Computed values

clean Mo(110), reaction MoO2Cl2 → MoO2Cl* + Cl* at a full inhibitor layer of phenol (bound by phenol → C6H5O* + ½ H2; 2.6 per nm²), 1.54 nm² supercell
functional: r2SCAN+rVV10
remark: not checked against measurements; from a constrained structure, not a true saddle
apparent barrier (transition state vs. separated reactants): 0.06 eV
energy barrier with respect to the adsorbed state: 1.14 eV

clean Ru(0001), reaction [C5H6O2]H* + Ru(EtCp)(dmpd) → [C5H6O2]Ru(EtCp)* + Hdmpd (Ru(EtCp)(dmpd) = (2,4-dimethylpentadienyl)(ethylcyclopentadienyl)ruthenium) at a full inhibitor layer of acetylacetone (enol) (bound by Hacac → C5H7O2* + ½ H2; 2.5 per nm²), less one molecule per cell,, 1.57 nm² supercell
functional: r2SCAN+rVV10
remark: not checked against measurements
apparent barrier (transition state vs. separated reactants): 1.43 eV
energy barrier with respect to the adsorbed state: 2.52 eV
adsorbed-product state energy with respect to the isolated reactants: 0.54 eV
reaction energy including product desorption, relative to the separated reactants: 1.88 eV

amorphous HfO2 with 6.7 OH/nm², reaction O-H* + HfCp2Cl2 → O-Hf(C5H5)Cl2* + CpH (HfCp2Cl2 = dichlorobis(cyclopentadienyl)hafnium) at a full inhibitor layer of (dimethylamino)trimethylsilane (bound by SiMe3(NMe2) + H* → SiC3H9* + C2H7N; 2.5 per nm²), 1.19 nm² supercell
functional: rev-vdW-DF2//r2SCAN+rVV10
remark: not checked against measurements; from a constrained structure, not a true saddle; one patch of a glass that a learned potential made
apparent barrier (transition state vs. separated reactants): 2.20 eV
energy barrier with respect to the adsorbed state: 2.86 eV
inhibitor-induced shift in transition-state energy (inhibited minus uninhibited surface, each at its best site): 2.62 eV

amorphous Si3N4 with 4.3 NH2 and 4.3 NH per 100 Å² of surface, reaction Mo(CO)6 → Mo(CO)5* + CO at a full inhibitor layer of pivalic acid (bound by tBuCOOH + NH2* → C5H9O2* + NH3; 3.4 per nm²), 1.16 nm² supercell
functional: ωB97M-V//r2SCAN+rVV10
remark: not checked against measurements; from a constrained structure, not a true saddle; its edge-sharing tetrahedra may be unusually reactive; one patch of a glass that a learned potential made; the slab has a lower form
apparent barrier (transition state vs. separated reactants): 5.60 eV
energy barrier with respect to the adsorbed state: 6.01 eV
inhibitor-induced shift in transition-state energy (inhibited minus uninhibited surface, each at its best site): 5.03 eV